DFT results

[DFT (PBE)] NaAgO in F-43m, (110) surface, 6.0 Å film: surface energy per unit area = 0.25 J/m^2
[PET-OMAD-S (machine-learned potential)] SnGeSSe in R3m: single-crystal elastic constant C44 = 37.27 GPa, Poisson's ratio νH in the Hill approximation = 0.266, longitudinal wave velocity of the polycrystalline aggregate = 3.799 km/s, polycrystalline shear wave velocity = 2.143 km/s, θD^el = 250.3 K